{"formula": "ScHfAs₂ (scandium hafnium arsenide)", "sg": "P4/mmm, tetragonal", "xc": "r²SCAN", "volumetric mass density [g cm⁻³]": 7.78, "energy relative to competing phases [meV atom⁻¹]": 20, "cohesion energy [eV per atom]": 5.41, "density of states at the Fermi energy [per eV per atom]": 0.34}
{"formula": "BaPbV₂O₇ (barium lead vanadium oxide)", "sg": "P2₁, monoclinic", "xc": "r2SCAN+rVV10", "volumetric mass density [g cm⁻³]": 5.49, "energy relative to competing phases [meV atom⁻¹]": 8, "cohesion energy [eV per atom]": 5.85}
{"formula": "intermetallic Gd₂MnAl₃", "sg": "R3̄m, rhombohedral", "xc": "r²SCAN", "volumetric mass density [g cm⁻³]": 6.10, "energy relative to competing phases [meV atom⁻¹]": 12, "cohesion energy [eV per atom]": 4.16, "density of states at the Fermi energy [per eV per atom]": 0.51}
{"formula": "Hf4NH5", "sg": "R3m", "xc": "r²SCAN", "volumetric mass density [g cm⁻³]": 12.24, "energy relative to competing phases [meV atom⁻¹]": 9, "cohesion energy [eV per atom]": 5.00, "density of states at the Fermi energy [per eV per atom]": 0.24}
{"formula": "chalcopyrite zinc tin arsenide", "case": "no spin", "observed": "ZnSnAs2 (I-42d): density = 5.53 g/cm³ (298 K, pycnometry)", "xc": "r2SCAN+rVV10", "volumetric mass density [g cm⁻³]": 5.55, "cohesion energy [eV per atom]": 3.07}
{"formula": "TaMoCN", "sg": "P3m1, trigonal", "xc": "r²SCAN", "volumetric mass density [g cm⁻³]": 11.85, "cohesion energy [eV per atom]": 7.18, "density of states at the Fermi energy [per eV per atom]": 0.111}
{"formula": "Mg₃In₃Ge₂ (magnesium indium germanide)", "sg": "P6₃/mcm, hexagonal", "xc": "r²SCAN", "volumetric mass density [g cm⁻³]": 5.31, "energy relative to competing phases [meV atom⁻¹]": 199, "cohesion energy [eV per atom]": 2.51, "density of states at the Fermi energy [per eV per atom]": 0.44}
{"formula": "Ga₈As₇P", "sg": "F4̄3m, cubic", "xc": "r²SCAN", "volumetric mass density [g cm⁻³]": 5.15, "energy relative to competing phases [meV atom⁻¹]": 3, "cohesion energy [eV per atom]": 3.35}
{"formula": "BeV₂O₄ (beryllium vanadium oxide)", "sg": "P2₁/c, monoclinic", "xc": "r2SCAN+U", "volumetric mass density [g cm⁻³]": 4.40, "energy relative to competing phases [meV atom⁻¹]": 6}
{"formula": "molybdenum trioxide", "sg": "I4/m, tetragonal", "observed": "MoO3 (Pnma): density = 4.69 g/cm³ (298 K)", "xc": "r2SCAN+U", "volumetric mass density [g cm⁻³]": 4.52, "energy relative to competing phases [meV atom⁻¹]": 59}
{"formula": "cadmium germanium nitride", "sg": "I4̄2d, tetragonal", "xc": "r²SCAN", "volumetric mass density [g cm⁻³]": 6.76, "energy relative to competing phases [meV atom⁻¹]": 10, "cohesion energy [eV per atom]": 3.71}
{"formula": "intermetallic LaPd", "sg": "Pm3̄m, cubic", "xc": "r²SCAN", "volumetric mass density [g cm⁻³]": 8.25, "energy relative to competing phases [meV atom⁻¹]": 77, "cohesion energy [eV per atom]": 4.78, "density of states at the Fermi energy [per eV per atom]": 0.78}